{"compound": "AlAuO2", "space_group": "Pna21, No. 33", "method": "hybrid DFT (HSE06)", "theoretical band gap [eV]": 2.94}
{"compound": "ReRb3O5", "space_group": "P21, No. 4", "method": "DFT (r2SCAN)", "atomic volume [Å^3/atom]": 20.2}
{"compound": "GaInLiGeAs", "space_group": "R3m, No. 160", "method": "r2SCAN+rVV10", "net magnetic moment μ [μB/atom]": 0.00}
{"compound": "AlLaSrSiO6", "space_group": "F-43m, No. 216", "method": "hybrid DFT (HSE06)", "theoretical smallest direct gap [eV]": 5.93}
{"compound": "half-Heusler BiNiY", "system": "temperature: 300, bands: hse06, carriers: holes, doping: 19", "method": "strained cells' levels (r2SCAN, without spin-orbit coupling)", "valence-band deformation potential [eV]": 2.2}
{"compound": "CoFe2", "space_group": "P-3m1, No. 164", "method": "G₀W₀@PBEsol", "PBEsol+G0W0 quasiparticle lifetime of electrons 2 eV above the Fermi level [fs]": 3.3, "electron inelastic mean free path at 2 eV (G0W0 on top of PBEsol) [nm]": 1.1, "electron inelastic mean free path at 5 eV (G0W0 on top of PBEsol) [nm]": 1.1, "PBEsol+G0W0 quasiparticle lifetime of holes 2 eV below the Fermi level [fs]": 4.4, "hot-hole inelastic scattering length at 2 eV by G0W0 starting from PBEsol [nm]": 0.8, "IMFP of majority-spin electrons relative to minority-spin electrons at 2 eV (single-shot GW, PBEsol orbitals)": 21.5}
{"compound": "VO2(210) slab", "space_group": "I4/m, No. 87", "method": "DFT (r2SCAN)", "γ_surf [J/m2]": 0.50}
{"compound": "MgGa6Al5Nb3O24", "space_group": "Cm", "method": "r2SCANh", "ε_inf": 3.80, "lowest zone-centre optical mode frequency [cm⁻¹]": 100, "ω_max(Γ) with LO–TO splitting [cm⁻¹]": 878, "maximum principal value of the niobium Born effective charge tensor [e]": 10.80, "largest principal refractive index": 2.11}